* α-cristobalite SiO2(101) surface with 4.9 Cl atoms per nm², tricarbonyl(trimethylenemethane)ruthenium adsorbed, A = 1.63 nm², P = 10 Pa: transition-state theory on ωB97M-V//r2SCAN+rVV10 (remark: not checked against measurements) log10 of the equilibrium fractional coverage by the intact molecule at 250 °C, ignoring reactions -9.0